Calculated properties

* ScAg5As (P4/mmm, No. 123): MACE-MPA-0 (machine-learned potential) ΔEf 0.00 eV/atom
* W3VSi8 (Cmmm, No. 65): MACE-MPA-0 (machine-learned potential) cell volume per atom 13.4 Å³/atom
* In2AlP2As (Cm, No. 8), in the In2GaP2As lattice: DFT-r2SCAN me* 0.11 mₑ
* Ta2Re4Mo (C2/m, No. 12): HSE12s calculated Eg 0.00 eV
* Lu3CuO6 (P-1, No. 2), uniaxial strain ∥ [010]: -1.5%: DFT-PBEsol (remark: doubtful: the gap is so narrow that the bands may be inverted) me* 1.72 mₑ
* Hf3In2 (R-3m, No. 166): DFT-r2SCAN cell volume per atom 21.6 Å³/atom
* FeIrNi6 (P4/mmm, No. 123): DFT-r2SCAN near-Fermi-level density of states (DOS, window half-width ≈ 0.2 eV) 1.055 states/eV per atom, spin polarization ratio near the Fermi energy -68.70 %, largest on-site spin moment 3.242 μB
* Cr3Al4 (I4/mmm, No. 139), (001)-plane biaxial strain: -0.8%: PET-OMat-S (machine-learned potential) energy relative to the unstrained structure 1.162 meV/atom, direction-averaged in-plane stress σip (positive for tension) -1.734 GPa
* In2Al3N3P2 (R3m): SCAN (remark: doubtful: it includes the strain energy of another functional's geometry) ΔEf -0.51 eV/atom
* Hf2Fe7 (C2/m, No. 12), shear strain of +2.25% between the [100] and [010] directions: DFT-r2SCAN near-Fermi-level density of states (DOS, window half-width ≈ 0.2 eV) 0.552 states/eV per atom, spin polarization ratio near the Fermi energy -16.18 %, largest on-site spin moment 2.643 μB, energy relative to the unstrained structure 1.886 meV/atom, shearing stress 1.960 GPa
* Ca2LaYGa4Si4 (C2/m, No. 12): DFT-PBEsol cell volume per atom 20.8 Å³/atom
* InBiO4 (Cmcm): DFT-HSE06 cell volume per atom 15.4 Å³/atom